First-principles data

formula & system & method & remark & result \\
\hline
cubic ZnTe (110) on top of tetragonal CdZnTe$_{2}$ (100) [zincblende (110)], coincidence cell 2 & - & r²SCAN+rVV10 & not checked against measurements & E$_{v}$(film) - E$_{v}$(substrate) -0.02 eV; E$_{c}$(film) - E$_{c}$(substrate) 0.44 eV \\
S_Si substitutional impurity at the Ti$_{5}$Si$_{3}$(0001)∥Si(111) interface & 1.95×10¹⁴ per cm² & HSE06 hybrid DFT & another sort of site lies lower; a lone dopant may differ; an idealized interface; the same calculation in r2SCAN failed its lab check & change in n-type Schottky barrier height (doped − undoped) -0.06 eV \\
cubic BP (110) on top of cubic ZnTe (110) & - & r²SCAN+rVV10 with HSE06 band edges & - & E$_{v}$(film) - E$_{v}$(substrate) 0.52 eV; E$_{c}$(film) - E$_{c}$(substrate) 0.44 eV \\
I4/mmm WSi2(001) on Fm-3m Rb2TeCl6(100) & - & r²SCAN+rVV10 & this method failed a lab check: work of separation & interfacial work of separation 0.33 J m⁻² \\
β-In$_{0.25}$Ga$_{1.75}$O$_{3}$/β-Al$_{1.25}$In$_{0.5}$Ga$_{0.25}$O$_{3}$ heterojunction on a (001) β-Al$_{1.25}$In$_{0.5}$Ga$_{0.25}$O$_{3}$ substrate & - & a dielectric-dependent hybrid with spin–orbit coupling & this method failed a lab check: barrier for holes & E$_{v}$(first layer) - E$_{v}$(second layer) 0.191 eV \\
ReB$_{2}$ contact to AlAs (110) & - & r2SCAN meta-GGA & - & interface energy E$_{int}$ 2.80 J m⁻² \\
Ga$_{0.7}$In$_{0.3}$O$_{1.09}$N$_{0.27}$/GaN & - & r2SCAN meta-GGA & a learned potential made the glass & ρ (insulator) 5.682 g/cc; optical dielectric constant of the insulator 4.418 \\
Zr$_{3}$Si$_{2}$ contact to diamond (100) & - & r2SCAN meta-GGA & - & interface energy E$_{int}$ 3.32 J m⁻² \\
substitutional Al on the Si site at the TiN(111)/4H-SiC(0001) interface & 3.05×10¹⁴ per cm² & r2SCAN meta-GGA & the reference site may not be converged; an idealized interface; this method failed its lab check on Si and Ge & interface segregation energy relative to bulk 4H-SiC -0.52 eV \\
CaSi contact to CdTe (110) & - & r²SCAN with HSE06 band edges & this method failed a lab check: a barrier's change between two contacts on one III–V crystal; this method failed a lab check: a barrier's change between two nitrides or other such compounds on Si or Ge & Schottky barrier to the conduction band -0.27 eV; Schottky barrier to the valence band 1.51 eV \\
In0.6875Ga0.3125As/In0.25Ga0.75As0.875Sb0.125 on InP(001) & - & HSE06 with spin–orbit coupling & - & E$_{c}$(second layer) - E$_{c}$(first layer) 0.199 eV; E$_{v}$(first layer) - E$_{v}$(second layer) -0.118 eV; calculated bandgap of the first layer 0.477 eV; calculated bandgap of the second layer 0.558 eV \\
PtGe2 on β-Ga2O3(100) & - & r2SCAN meta-GGA & - & interface energy E$_{int}$ 1.39 J m⁻² \\
crystalline W3MoN4 on amorphous ZrO2 & - & r²SCAN with HSE06 band edges & a learned potential made the glass; doubtful & Schottky barrier to the valence band 4.112 eV \\
Si/Si$_{0.34375}$Ge$_{0.65625}$ heterojunction on a (001) Si$_{0.78125}$Ge$_{0.21875}$ substrate & - & HSE06 with spin–orbit coupling & - & E$_{c}$(second layer) - E$_{c}$(first layer) 0.374 eV; E$_{v}$(first layer) - E$_{v}$(second layer) -0.577 eV; calculated bandgap of the first layer 0.979 eV; calculated bandgap of the second layer 0.776 eV \\
ZrO$_{2}$/crystalline Pt$_{3}$Ir interface, with 2 interfacial O atoms per nm² & - & r²SCAN with HSE06 band edges & a learned potential made the glass; doubtful & Schottky barrier to the valence band 2.429 eV \\
tetragonal LaCuOSe (102) contacted by CuAu-I-type MnPt (001) & - & r²SCAN+rVV10 with HSE06 band edges & this method failed a lab check: a barrier's change between two metals on one substrate & Schottky barrier to the conduction band 1.92 eV; Schottky barrier to the valence band 0.70 eV \\
Mg$_{0.1875}$Zn$_{0.8125}$O/ZnO heterojunction on a (0001) Mg$_{0.1875}$Zn$_{0.8125}$O substrate & - & HSE06 with spin–orbit coupling & this method failed a lab check: barrier for holes & E$_{v}$(first layer) - E$_{v}$(second layer) -0.116 eV \\
tetragonal Ca$_{3}$BN$_{3}$ (110) on top of trigonal HfS$_{2}$ (0001) & - & r²SCAN+rVV10 with HSE06 band edges & - & E$_{v}$(film) - E$_{v}$(substrate) 1.24 eV; E$_{c}$(film) - E$_{c}$(substrate) 0.68 eV \\
cubic ZnS (110)/orthorhombic K$_{2}$PtS$_{2}$ (011) stack & - & r²SCAN+rVV10 & - & interfacial work of separation 0.36 J m⁻²; minimum atom–atom distance between film and substrate 2.42 Å; interface dipole (ID) 1.77 eV \\
CaGe on SiGe(001) & - & r²SCAN with HSE06 band edges & - & Schottky barrier to the conduction band 0.71 eV; Schottky barrier to the valence band 0.33 eV \\
Sr on AlGaN2(000-1) & - & r²SCAN with HSE06 band edges & this method failed its lab check & Schottky barrier to the conduction band 2.62 eV; Schottky barrier to the valence band 1.57 eV \\
Se_Ge substitutional impurity at the NiGe(101)∥Ge(111) interface & 1.79×10¹⁴ per cm² & HSE06 hybrid DFT & a coarse k-mesh; an idealized interface; the same calculation in r2SCAN failed its lab check & change in n-type Schottky barrier height (doped − undoped) -0.09 eV \\
SiO$_{2}$ (001) (I$\bar{4}$2d) contacted by rhombohedral perovskite LaCuO$_{3}$ (01$\bar{1}$2) & - & r²SCAN+rVV10 with HSE06 band edges & this method failed a lab check: a barrier's change between two metals on one substrate & Schottky barrier to the conduction band 3.99 eV; Schottky barrier to the valence band 3.84 eV \\
In$_{0.4375}$Ga$_{0.5625}$As/GaAs heterojunction on a (001) GaAs substrate & - & HSE06 with spin–orbit coupling & - & E$_{c}$(second layer) - E$_{c}$(first layer) 0.357 eV; E$_{v}$(first layer) - E$_{v}$(second layer) 0.163 eV; calculated bandgap of the first layer 0.784 eV; calculated bandgap of the second layer 1.304 eV \\
HfO$_{2}$/largely disordered CaZr interface, with 4.5 interfacial O atoms per nm² & - & r2SCAN meta-GGA & a learned potential made the glass & vacuum WF of the gate electrode with the dielectric removed 3.188 eV \\
cubic YB$_{12}$ (110)/pyrochlore Lu$_{2}$Sn$_{2}$O$_{7}$ (110) stack & - & r²SCAN+rVV10 & - & minimum atom–atom distance between film and substrate 1.38 Å; interface dipole (ID) -0.83 eV \\
body-centered cubic Mo (110)/L12 ThRh$_{3}$ (100) stack & - & r²SCAN+rVV10 & - & interfacial work of separation 5.12 J m⁻²; minimum atom–atom distance between film and substrate 2.46 Å; contact potential difference Φ(film) − Φ(substrate) -0.22 eV \\
monolayer SnO on TiTe2 & - & r²SCAN+rVV10 & - & unrelaxed work of separation W$_{sep}$ 0.228 J m⁻²; interlayer distance 3.738 Å; WF of the contact 5.022 eV; vacuum level with the sheet relative to that without it -0.241 eV \\
Ga3Co on amorphous Al2O3 & - & r2SCAN meta-GGA & a learned potential made the glass & vacuum WF of the gate electrode with the dielectric removed 4.218 eV; unrelaxed work of separation 0.709 J m⁻² \\
1L ZrNCl/Ir (100) interface & - & r²SCAN+rVV10 & - & unrelaxed work of separation W$_{sep}$ 0.413 J m⁻²; interlayer distance 3.148 Å; WF of the contact 5.736 eV; vacuum level with the sheet relative to that without it -0.765 eV \\
Sc$_{0.6}$Si$_{0.4}$O$_{1.03}$N$_{0.44}$/Si & - & r2SCAN meta-GGA & a learned potential made the glass; this method failed its lab check & ρ (insulator) 3.230 g/cc; optical dielectric constant of the insulator 3.908 \\
HfSiO$_{4}$/crystalline Ti$_{3}$AlN$_{4}$ interface, with 7 interfacial O atoms per nm² & - & r²SCAN with HSE06 band edges & a learned potential made the glass; doubtful & Schottky barrier to the valence band 2.973 eV \\